Computed values

| crystal | symmetry | method | result |
|---|---|---|---|
| ThCuPO | P4/nmm | HSE06 with spin-orbit coupling | inversion energy by HSE06 (negative if inverted) -0.09 eV; band gap by HSE06 with spin-orbit coupling 0.00 eV; topological band gap by HSE06 0.00 eV |
| AgF (silver fluoride) | P63/mmc | HSE06 with spin-orbit coupling | inversion energy by HSE06 (negative if inverted) 1.94 eV; band gap by HSE06 with spin-orbit coupling 1.44 eV; topological band gap by HSE06 0.00 eV |
| Bi2SnTe4 | R-3m | HSE06 with spin-orbit coupling | inversion energy by HSE06 (negative if inverted) -0.56 eV; topological band gap by HSE06 0.00 eV |